DFT results

When tin substituting for lanthanum (Sn(La)) in A-type La2O3 (charge 0, spin 1/2, about C3v symmetry, nucleus: La with 7 O at 2.38 to 2.76 Å, 5.33 Å from the atom with the most spin, mean of 3 alike) is calculated with DD-PBE0 on HSE06 geometries (remark: this charge is never the stable one; the isotropic part lacks core polarization), the ¹³⁹La isotropic hyperfine coupling constant is 7.81 MHz and the axial component T of the ¹³⁹La A-tensor (A∥ = a_iso + 2T) is 0.17 MHz.